Calculated properties

With r2SCAN, we obtain for MnTi3 (Immm) a ρ of 5.442 g/cc, an average distance from each atom to its closest neighbor of 2.506 Å, a unit cell dimension a of 3.048 Å, a lattice parameter b of 4.437 Å, a c lattice constant of 8.958 Å and a mean Mn-site bond distance (CN = 8) of 2.568 Å.
Calculations on CuPdBa2Sb2 (P-6m2) with PBEsol yield a ρ of 6.655 g/cc, an average distance from each atom to its closest neighbor of 2.927 Å, a unit cell dimension a of 4.538 Å, a c lattice constant of 9.628 Å and a mean Pd-site bond distance (CN = 3) of 2.620 Å.
With HSE06, we obtain for PbLi2Se3 (Imm2) a ρ of 4.780 g/cc, an average distance from each atom to its closest neighbor of 2.550 Å, a unit cell dimension a of 4.219 Å, a lattice parameter b of 12.67 Å, a c lattice constant of 5.952 Å and a mean Pb-site bond distance (CN = 4) of 2.642 Å.
With r2SCAN, we obtain for ScLuLa6O2 (Fm-3m) ((001) biaxial strain, ε = -0.5%) a ρ of 6.648 g/cc, an average distance from each atom to its closest neighbor of 2.777 Å, a minimum first-shell coordination distance d_min of Lu of 3.621 Å, a longest Lu–neighbour distance in the first coordination sphere of 3.638 Å and an ε_⊥ (normal to the (001) plane) of 0.454 %.
Calculations on TiCaN2 (R-3m) with r2SCAN yield a ρ of 4.154 g/cc, an average distance from each atom to its closest neighbor of 2.199 Å, a unit cell dimension a of 3.130 Å, a c lattice constant of 16.39 Å and a mean Ti-site bond distance (CN = 6) of 2.125 Å.
With PBEsol, we obtain for Gd2B (R-3m) a ρ of 7.306 g/cc, an average distance from each atom to its closest neighbor of 2.586 Å, a unit cell dimension a of 3.797 Å, a c lattice constant of 17.77 Å and a mean Gd-site bond distance (CN = 3) of 2.586 Å.
Calculations on Al3Pd4La (R-3m) with r2SCAN yield a ρ of 7.567 g/cc, an average distance from each atom to its closest neighbor of 2.619 Å, a unit cell dimension a of 4.281 Å, a c lattice constant of 26.78 Å and an average Pd-site bond length (first coordination sphere) of 2.737 Å.
With r2SCAN, we obtain for Ta2NbRu (Fm-3m) a ρ of 13.89 g/cc, an average distance from each atom to its closest neighbor of 2.784 Å, a unit cell dimension a of 6.429 Å and a mean Nb-site bond distance (CN = 8) of 2.784 Å.
With PBEsol, we obtain for MgO2 (Cmcm) a ρ of 3.064 g/cc, an average distance from each atom to its closest neighbor of 1.712 Å, a unit cell dimension a of 4.020 Å, a lattice parameter b of 7.350 Å, a c lattice constant of 4.131 Å and a mean Mg-site bond distance (CN = 8) of 2.160 Å. When MgO2 (Pa-3) is measured, the density is 3.3 g/cm³.
With r2SCAN, we obtain for Mg2SiO4 (Fd-3m) (-1.2% biaxial strain in the (001) plane) a ρ of 3.625 g/cc, an average distance from each atom to its closest neighbor of 1.767 Å, a minimum first-shell coordination distance d_min of Mg of 2.039 Å, a longest Mg–neighbour distance in the first coordination sphere of 2.075 Å and an ε_⊥ (normal to the (001) plane) of 0.816 %. Experiment gives unstrained Mg2SiO4 (spinel, Fd-3m) a density of 3.56 g/cm³ (298 K).
With r2SCAN, we obtain for NbTa3Li4O12 (Im-3m) a ρ of 5.848 g/cc, an average distance from each atom to its closest neighbor of 2.128 Å, a unit cell dimension a of 7.861 Å and a mean Li-site bond distance (CN = 12) of 2.779 Å.
Calculations on HfRuCoGa (F-43m) with r2SCAN yield a ρ of 11.89 g/cc, an average distance from each atom to its closest neighbor of 2.646 Å, a unit cell dimension a of 6.110 Å and a mean Ru-site bond distance (CN = 8) of 2.646 Å.
Calculations on HfTiB2 (Amm2) with r2SCAN yield a ρ of 8.734 g/cc, an average distance from each atom to its closest neighbor of 2.140 Å, a unit cell dimension a of 3.137 Å, a lattice parameter b of 3.396 Å, a c lattice constant of 8.853 Å and a mean Hf-site bond distance (CN = 7) of 2.492 Å.
With HSE06, we obtain for RhPS (P2_13) a ρ of 6.183 g/cc, an average distance from each atom to its closest neighbor of 2.208 Å, a unit cell dimension a of 5.628 Å and a mean Rh–neighbor distance (6 nearest neighbors) of 2.363 Å. In the lab, RhPS (pyrite type) shows a density of 6.14 g/cm³ (298 K, X-ray density).
With r2SCAN, we obtain for Y2K2Se3S (Cm) a ρ of 3.800 g/cc, an average distance from each atom to its closest neighbor of 2.947 Å, a unit cell dimension a of 17.12 Å, a lattice parameter b of 4.126 Å, a c lattice constant of 7.145 Å and a conventional unit cell angle β of 114.6 °.
Calculations on Zn2HgCdSe4 (I-4) with HSE06 yield a ρ of 6.069 g/cc, an average distance from each atom to its closest neighbor of 2.522 Å, a unit cell dimension a of 5.945 Å, a c lattice constant of 11.76 Å, a mean Cd–neighbor distance (4 nearest neighbors) of 2.653 Å and a mean Hg–neighbor distance (4 nearest neighbors) of 2.669 Å.
With r2SCAN, we obtain for LuHOSe (P2_1/m) a ρ of 7.097 g/cc, an average distance from each atom to its closest neighbor of 1.745 Å, a unit cell dimension a of 5.596 Å, a lattice parameter b of 3.925 Å, a c lattice constant of 6.328 Å and a conventional unit cell angle β of 114.2 °.
With r2SCAN, we obtain for Mg2Sr3BaSbAs3 (Cm) a ρ of 4.213 g/cc, an average distance from each atom to its closest neighbor of 2.903 Å, a unit cell dimension a of 16.92 Å, a lattice parameter b of 4.528 Å, a c lattice constant of 8.183 Å and a conventional unit cell angle β of 90.02 °.
With r2SCAN, we obtain for Ag4S3O3 (P1) a ρ of 5.697 g/cc, an average distance from each atom to its closest neighbor of 2.115 Å, a unit cell dimension a of 4.194 Å, a lattice parameter b of 5.941 Å, a c lattice constant of 7.326 Å and a mean O–neighbor distance (2 nearest neighbors) of 2.028 Å.
Calculations on SnIn7Au2 (P1) with r2SCAN yield a ρ of 8.759 g/cc, an average distance from each atom to its closest neighbor of 2.846 Å, a unit cell dimension a of 6.291 Å, a lattice parameter b of 6.436 Å, a c lattice constant of 6.907 Å and a mean Sn–neighbor distance (4 nearest neighbors) of 2.984 Å.
Calculations on Sn4SrBaAs4 (P2/m) with r²SCAN+rVV10 yield a ρ of 5.856 g/cc, an average distance from each atom to its closest neighbor of 2.870 Å, a unit cell dimension a of 7.367 Å, a lattice parameter b of 4.259 Å, a c lattice constant of 9.358 Å and a conventional unit cell angle β of 105.1 °.
Calculations on NbW4Ta2 (R-3m) with r2SCAN yield a ρ of 16.97 g/cc, an average distance from each atom to its closest neighbor of 2.749 Å, a unit cell dimension a of 4.542 Å, a c lattice constant of 19.56 Å and a mean Nb-site bond distance (CN = 8) of 2.787 Å.
With r2SCAN, we obtain for Lu2NS (P63/mmc) a ρ of 10.12 g/cc, an average distance from each atom to its closest neighbor of 2.461 Å, a unit cell dimension a of 3.496 Å, a c lattice constant of 12.27 Å and a mean Lu-site bond distance (CN = 3) of 2.377 Å.
Calculations on InK4I4Br (Cm) with r2SCAN yield a ρ of 3.344 g/cc, an average distance from each atom to its closest neighbor of 3.421 Å, a unit cell dimension a of 15.62 Å, a lattice parameter b of 6.987 Å, a c lattice constant of 11.04 Å and a conventional unit cell angle β of 134.9 °.
Calculations on AuLuSSe (R-3m) with r2SCAN yield a ρ of 8.898 g/cc, an average distance from each atom to its closest neighbor of 2.649 Å, a unit cell dimension a of 4.325 Å, a c lattice constant of 33.38 Å and a mean Au-site bond distance (CN = 7) of 2.812 Å.
With r2SCAN, we obtain for Tl2MgCa (Fm-3m) a ρ of 7.566 g/cc, an average distance from each atom to its closest neighbor of 3.231 Å, a unit cell dimension a of 7.461 Å and a mean Tl-site bond distance (CN = 8) of 3.231 Å.
Calculations on Mn2CoGe (F-43m) (+1.5% uniaxial strain along [001]) with r2SCAN yield a ρ of 7.611 g/cc, an average distance from each atom to its closest neighbor of 2.577 Å, a minimum first-shell coordination distance d_min of Mn of 2.577 Å, a longest Mn–neighbour distance in the first coordination sphere of 2.577 Å and an average strain perpendicular to the loading direction of -0.750 %.
With r2SCAN, we obtain for ScIr2Ga (Fm-3m) (+2% biaxial strain in the (110) plane) a ρ of 13.49 g/cc, an average distance from each atom to its closest neighbor of 2.677 Å, a minimum first-shell coordination distance d_min of Ir of 2.674 Å, a longest Ir–neighbour distance in the first coordination sphere of 2.751 Å and an ε_⊥ (normal to the (110) plane) of -1.565 %.
With PBEsol, we obtain for PdAg3Ta2 (Pm) a ρ of 13.42 g/cc, an average distance from each atom to its closest neighbor of 2.785 Å, a unit cell dimension a of 4.889 Å, a lattice parameter b of 4.659 Å, a c lattice constant of 4.937 Å and a conventional unit cell angle β of 119.4 °.
Calculations on Si3Ge3N8 (R-3m) with HSE06 yield a ρ of 5.483 g/cc, an average distance from each atom to its closest neighbor of 1.876 Å, a unit cell dimension a of 5.608 Å, a c lattice constant of 13.82 Å and an average Ge-site bond length (first coordination sphere) of 1.903 Å.
Calculations on AlGaIn2AsP3 (Cm) with HSE06 yield a ρ of 4.355 g/cc, an average distance from each atom to its closest neighbor of 2.427 Å, a unit cell dimension a of 13.44 Å, a lattice parameter b of 4.051 Å, a c lattice constant of 7.026 Å and a conventional unit cell angle β of 99.79 °.
With r²SCAN+D3(BJ), we obtain for Hf2Sn2Te3S5 (P1) a ρ of 5.817 g/cc, an average distance from each atom to its closest neighbor of 2.618 Å, a unit cell dimension a of 6.661 Å, a lattice parameter b of 7.521 Å, a c lattice constant of 7.650 Å and a mean S–neighbor distance (3 nearest neighbors) of 2.587 Å.